1. CaSrBa2 (space group Cm, monoclinic): GGA-PBEsol lattice constant a 7.203 angstrom, b-axis lattice constant 4.165 angstrom, unit-cell edge length c 13.96 angstrom
2. Y2IrNiZn (space group Imm2): r²SCAN lattice constant a 4.166 angstrom, b-axis lattice constant 8.253 angstrom, unit-cell edge length c 5.583 angstrom, mass density 8.549 g cm⁻³, mean nearest-neighbour distance 2.654 angstrom, average distance from Ni to its 10 nearest neighbors 2.828 angstrom